Calculated properties

When the reaction H3PO4 + GeF3(OSiH3) → P(O)(OH)2(OGeF3) + SiH3(OH) in aqueous solution (undissociated molecules at 1 mol/L in pure water, no explicit solvent) is calculated with r²SCAN-D4/SMD//B3LYP-D4 (remark: checked against only a few measurements), the free-energy change ΔG from reactants to products at 25 °C is 18.2 kJ mol⁻¹.